| crystal | space group | case | functional | remark | heat of formation [eV/atom] |
|---|---|---|---|---|---|
| TiPt2Al | P4/mmm | - | GGA-PBEsol | - | -1.0 |
| titanium zirconium tantalum selenide TiZrTaSe6 | R3 | - | rVV10 | - | -1.0 |
| Ag5Cu2Au intermetallic | Pmm2 | - | MACE-MPA-0 (machine-learned potential) | - | 0.0 |
| rubidium lithium bismuth chloride RbLi2BiCl6 | R-3 | - | vdW-DF-cx | - | -1.8 |
| Cu2InSn intermetallic | Pmmn | - | SevenNet-l3i5 (machine-learned potential) | - | 0.0 |
| Cd4Zn3HgSe4Te4 | Cm | - | r²SCAN | doubtful: it includes the strain energy of another functional's geometry | -0.6 |
| Sc4GaAlN2 | P-6m2 | - | GGA-PBEsol | - | -1.3 |
| calcium gold arsenide CaAuAs | P-6m2 | - | r²SCAN | - | -1.0 |
| V2AlFe5 intermetallic | C222 | - | GGA-PBEsol | doubtful | -0.1 |
| Yb2Pd5Pt | I4/mmm | - | DFT-LDA | - | -0.8 |
| CdCu2GeS2Se2 | Fmm2 | - | GGA-PBEsol | - | -0.4 |
| ScZr2Al intermetallic | P4/mmm | - | r²SCAN | - | -0.3 |
| strontium bismuth fluoride Sr2BiF2 | I4/mmm | - | GGA-PBEsol | - | -2.7 |
| CoGa2Al6 | Immm | - | r2SCAN+rVV10 | - | -0.2 |
| Ag2CuZn3 intermetallic | Cmmm | - | HSE | doubtful: it includes the strain energy of another functional's geometry | -0.1 |
| Al3GeMn3Si2 | Fmm2 | - | RPA@r2SCAN | - | -0.3 |
| molybdenum cobalt iridium silicide Mo2CoIr2Si4 | Imm2 | - | GGA-PBEsol | - | -0.4 |
| vanadium niobium oxide VNbO4 | Pmma | - | r²SCAN | - | -2.7 |
| WMoO6 | Pm | sheet, 1 layer | GGA-PBEsol | doubtful: it includes the strain energy of another functional's geometry | -2.0 |
| SiSn | I213 | - | SCAN+rVV10 | doubtful: it includes the strain energy of another functional's geometry | 0.4 |
| Ag6Cu3Al2Sn4 intermetallic | C2/m | - | MACE-MPA-0 (machine-learned potential) | doubtful: it includes the strain energy of another functional's geometry | 0.1 |
| vanadium tin oxide V2SnO6 | P-31m | - | DFT-LDA | doubtful: it includes the strain energy of another functional's geometry | -2.5 |
| CaHfO5Si | C2/c | - | rev-vdW-DF2 | doubtful: it includes the strain energy of another functional's geometry | -3.4 |
| Pd5Zn6 | C2/m | - | HSE | doubtful: it includes the strain energy of another functional's geometry | -0.6 |
| Br5ClRb2W | I4mm | - | r²SCAN | - | -1.4 |
| BaCu2Al intermetallic | P63/mmc | - | optPBE-vdW | doubtful: it includes the strain energy of another functional's geometry | -0.2 |
| calcium magnesium ruthenium oxide CaMgRu2O6 | P312 | - | MACE-MPA-0 (machine-learned potential) | not the ground state | -1.8 |
| AgCr2CuS6Sb | C2 | - | r²SCAN | - | -0.6 |
| ruthenium iridium oxide RuIrO4 | Cmmm | - | DFT-LDA | doubtful: it includes the strain energy of another functional's geometry | -1.4 |
| BrIPb | Pnma | - | GGA-PBEsol | - | -0.9 |
| Cd4S3Se2Zn | C2 | - | DFT-LDA | doubtful: it includes the strain energy of another functional's geometry | -0.6 |
| In8GaSn6 intermetallic | R-3 | - | r²SCAN | doubtful: it relaxed to a cell whose proportions differ from the given one's by over 8% | 0.1 |